Calculated properties

VPd2 (space group Immm), at 300 K / r2SCAN meta-GGA / median free path ℓ of the phonons that carry heat 14 nm / median group velocity v_g of the heat carriers 2.2 km s⁻¹ / median heat-carrier lifetime 6.5 ps
monoclinic LaCuSe2 (lanthanum copper selenide) (space group P2_1/c, no. 14), conduction electrons / r²SCAN with spin–orbit coupling / 300 K Seebeck coefficient when doped to 1e+18 carriers per cubic centimeter -408 uV/K / 300 K Seebeck coefficient when doped to 1e+19 carriers per cubic centimeter -218 uV/K / 300 K Seebeck coefficient when doped to 1e+20 carriers per cubic centimeter -82 uV/K / 300 K Seebeck coefficient when doped to 1e+21 carriers per cubic centimeter -49 uV/K
Ca6MnO8 (space group Fm-3m), at 300 K / r²SCAN+U / 50% quantile of the κ_L-weighted phonon frequency distribution 86 1/cm / 90% quantile of the κ_L-weighted phonon frequency distribution 240 1/cm
tetragonal Mn2As (dimanganese arsenide) (space group P4/nmm, no. 129) / r2SCAN meta-GGA (remark: without LO-TO splitting) / ω_max(Γ) 259 1/cm
orthorhombic YZr2F11 (yttrium zirconium fluoride) (space group Ibam, no. 72) / r2SCAN meta-GGA / mean Y on-site force constant 236 N/m / mean Zr on-site force constant 473 N/m / mean F on-site force constant 124 N/m
orthorhombic AgCoPdO4 (silver cobalt palladium oxide) (space group Imma, no. 74), at 600 K / r²SCAN+U / lattice thermal conductivity along the a axis within a single 100 nm grain 4.0 W m⁻¹ K⁻¹ / phonon thermal conductivity in the b direction inside one 100 nm grain 4.5 W m⁻¹ K⁻¹ / c-axis lattice thermal conductivity of a single 100 nm grain 3.2 W m⁻¹ K⁻¹
monoclinic Ba3YSb3 (barium yttrium antimonide) (space group C2/c, no. 15) / r²SCAN and r²SCAN+rVV10 / ε_∞ 10.5 / ionic part of the relative permittivity 9.31 / refractive index n 3.25 / birefringence magnitude 0.311 / R (below E_g) 0.280 / α_el 49.1 Å³ per formula unit
antifluorite disodium oxide, mobile holes (h⁺) / r²SCAN with spin–orbit coupling (remark: The holes are so heavy that they may hop rather than move in bands, which the calculation assumes) / 600 K Seebeck coefficient when doped to 1e+18 carriers per cubic centimeter 980 uV/K / 600 K Seebeck coefficient when doped to 1e+19 carriers per cubic centimeter 782 uV/K / 600 K Seebeck coefficient when doped to 1e+20 carriers per cubic centimeter 583 uV/K / 600 K Seebeck coefficient when doped to 1e+21 carriers per cubic centimeter 385 uV/K